Crystal; Space group; System; Theory; Remark; Result
Mg3HgTe4; P-43m; In substituting for Hg, 1 in 4; Hartree-Fock; doubtful; net spin moment of the cell 1 μB
BGa₂P₃; #156; (112̄0) surface, 3.6 Å film; TM; -; ionization energy 5.75 eV
CrRaS₂; #129; -; optPBE-vdW; -; "density of states within about 0.2 eV of the Fermi level 0.175 states/eV per atom; spin polarisation near the Fermi level 89.23 %; largest spin moment on one atom 3.483 μB"
TaTe₈Zr₃; #166; -; rVV10; -; density of states within about 0.4 eV of the Fermi level 0.463 states/eV per atom
PoHgSe2; C2/m; sheet, 2 layers; HSE06+D3; -; "theoretical smallest direct gap 1.339 eV; hole mass (harmonic mean over directions) 0.391 m_e"
Ni2AuAgSn4; C2/m; neutral Au-on-Ni antisite, 32-atom cell, from the pure elements; hybrid DFT (HSE06); doubtful: it includes the strain energy of another functional's geometry; formation energy 0.46 eV
Zr2Ir2Cu2AlGa; P-4m2; -; DFT (r2SCAN); -; volume 15.5 Å³/atom
ferropseudobrookite (iron dititanate); -; -; r2SCAN+rVV10; -; net magnetic moment 0.50 μB/atom
AsF₂N; #36; -; PBEsol+D3(BJ); -; bulk modulus 28 GPa
As₂HfNi₄P₂TiZr; #6; -; DFT (PBEsol); -; energy of mixing from HfZrTiNi4As4 and HfZrTiNi4P4 in the Pm structure -15.88 meV/atom
BaGaInPd; #160; -; SevenNet-l3i5 (machine-learned potential); -; formation energy -0.61 eV/atom
Al₂InP₃; #146; V(P)⁰ (site 4 of 4), 48-atom cell; optB86b-vdW; -; "theoretical widest gap near the Fermi level 1.081 eV; theoretical gap between filled and empty levels 0.000 eV"
mu-Ni₆Ta₇; -; (101̄1) surface, 4.2 Å film; hybrid DFT (HSE06); -; density of states within about 0.2 eV of the Fermi level 0.660 states/eV per atom
CuFeSb; #129; (100) surface, 9.6 Å film; DFT (r2SCAN); -; work function 4.44 eV
AlCo₂Si₂; #164; Ir(Co), 1 in 18; r2SCAN+rVV10; doubtful: it includes the strain energy of another functional's geometry; substitution energy -0.07 eV
SbSiTe₂Y₄; #10; P(Te) (site 2 of 2), 12.5% P; DFT (r2SCAN); -; "lattice constant a 7.457 Å; lattice constant b 4.292 Å; lattice constant c 7.486 Å; mean distance from the doped site to its 6 nearest neighbours 2.996 Å; change in volume per atom -1.424 %"